DFT results

MgSc3NOF12 (R3m)
functional: r²SCAN+rVV10
density: 2.29 g/cm³
energy above competing phases: 56 meV/atom
cohesive energy: 5.35 eV/atom

orthorhombic thallous fluoride (Pbcm)
functional: rev-vdW-DF2
density: 8.45 g/cm³
energy above competing phases: -206 meV/atom
measured: density = 8.36 g/cm³ (293 K)

tetragonal La2Rh3CuGe4 (P-4m2)
functional: r²SCAN
density: 8.40 g/cm³
energy above competing phases: 36 meV/atom
cohesive energy: 5.19 eV/atom
states at Fermi level: 0.59 per eV per atom

Zr2O3 (Pnma)
functional: r²SCAN+rVV10
density: 6.91 g/cm³
cohesive energy: 7.54 eV/atom

CoRu2B (Pnma)
functional: r²SCAN
density: 10.25 g/cm³
energy above competing phases: 124 meV/atom
cohesive energy: 5.93 eV/atom
states at Fermi level: 0.68 per eV per atom

triclinic ordered Sn2SiTe0.25Se1.25S2.5 (P1)
functional: r²SCAN+rVV10
density: 4.34 g/cm³
energy above competing phases: 41 meV/atom
cohesive energy: 3.90 eV/atom

hexagonal La2Zn3Ga6 (P-62m)
functional: r²SCAN
density: 6.79 g/cm³
cohesive energy: 3.16 eV/atom
states at Fermi level: 0.394 per eV per atom

orthorhombic BONH2 (P212121)
functional: r²SCAN
density: 2.31 g/cm³
energy above competing phases: 5 meV/atom
cohesive energy: 4.94 eV/atom

trigonal calcium diiodide (CaI2) (P-3m1)
functional: r²SCAN+rVV10
density: 4.05 g/cm³
energy above competing phases: -704 meV/atom
cohesive energy: 3.56 eV/atom
measured: density = 3.96 g/cm³ (hexagonal), cohesive energy = 221.3 kcal/mol

orthorhombic Cs2TlInAs2 (Ibam)
functional: r²SCAN+rVV10
density: 5.82 g/cm³
energy above competing phases: 32 meV/atom
cohesive energy: 2.61 eV/atom

CsCl-type LiHg (Pm-3m)
functional: r²SCAN+rVV10
density: 9.88 g/cm³
energy above competing phases: -40 meV/atom
cohesive energy: 1.56 eV/atom
states at Fermi level: 0.28 per eV per atom

orthorhombic Ag3Au2In (Pmmm)
functional: r²SCAN
density: 12.72 g/cm³
energy above competing phases: 50 meV/atom
cohesive energy: 3.06 eV/atom
states at Fermi level: 0.25 per eV per atom